N(CH3)2 ligand loss, Mo((CH3)3CN)2(N(CH3)2)2(ads) → Mo((CH3)3CN)2(N(CH3)2)(ads) + N(CH3)2(ads), on Mo(321) with 5.4 Si atoms/nm² preadsorbed, 1.67 nm² cell
functional: optB88-vdW//rev-vdW-DF2
remark: the same calculation in rev-vdW-DF2 missed its lab check on clean surfaces' barriers
ETS − EIS, with the adsorbed reactant as initial state: 0.08 eV
transition-state energy relative to the gas-phase reactant: -2.85 eV
transition-state energy relative to that on the clean surface, both referenced to the gas phase: 1.53 eV

CH(ads) → C(ads) + H(ads) on Rh(100)
functional: RPBE//rev-vdW-DF2
ETS − EIS, with the adsorbed reactant as initial state: 0.73 eV

Al(C2H5)3* dissociation into Al(C2H5)2* and C2H5* on the Al/Ru-terminated RuAl(110) surface
functional: optB88-vdW//rev-vdW-DF2
remark: the same calculation in rev-vdW-DF2 missed its lab check
ETS − EIS, with the adsorbed reactant as initial state: 0.41 eV
transition-state energy relative to the gas-phase reactant: -1.90 eV

the reaction TaF5* → TaF4* + F* on Si-terminated TaSi2(10-12) precovered with 6.5 CH3 per nm², 1.53 nm² cell
functional: optB88-vdW//rev-vdW-DF2
remark: the same calculation in rev-vdW-DF2 missed its lab check on clean surfaces' barriers; the surface itself rearranges; the layer rearranges into a higher form than its reference, and a lower one may exist; getting through the layer probably has a higher barrier
ETS − EIS, with the adsorbed reactant as initial state: 0.60 eV
transition-state energy relative to the gas-phase reactant: 0.01 eV